Simulation summary

MACE-MPA-0 (machine-learned potential) gives AgAu2Cu9 (P-3m1) a K_0 of 129 GPa.

PBEsol gives triclinic GaPOS3 (P1) a volume of 20.5 Å3/atom.

PBEsol gives rhombohedral Mg2AsSbO6 (R-3) a conduction-band effective mass of 0.44 m₀.

PBEsol gives MgPb4Se5 (Immm) a mass per unit volume of 7.697 g/cc, an average distance from each atom to its closest neighbor of 2.922 Å, an a-axis lattice constant of 4.200 Å, a unit cell dimension b of 6.036 Å, a lattice parameter c of 21.24 Å and an average distance from Se to its 6 nearest neighbors of 3.001 Å.

DD-PBE0 gives SnWMoS6 (Cm) (-1% uniaxial strain along [010]) a calculated E_g of 0.63 eV.

r2SCAN+D4 predicts that MgCd2Te3 (Cmc21) has a calculated min. direct gap of 1.883 eV.

r²SCAN predicts that tetragonal Au2AgZn (P4/mmm) (under 9 GPa pressure) (remark: without LO-TO splitting) has a highest optical phonon frequency at Γ of 194 cm⁻¹.

rev-vdW-DF2 predicts that tetragonal SrIn2S4 (I422) has a formation energy from the elements of -1.10 eV atom⁻¹.

r²SCAN predicts that orthorhombic AgSbS (Pnma) has a calculated E_g of 0.32 eV.

LDA predicts that tetragonal AgCuPS4 (I-4) (remark: without LO-TO splitting) has a highest optical phonon frequency at Γ of 533 cm⁻¹.

rMS-RPBEl gives trigonal ordered Cd0.5Hg0.25Zn0.25Te (P3m1) a directionally averaged hole effective mass (harmonic mean) of 0.092 m₀.

PBEsol gives tetragonal Mg2HgO3 (P4/nmm) (remark: without LO-TO splitting) a highest optical phonon frequency at Γ of 624 cm⁻¹.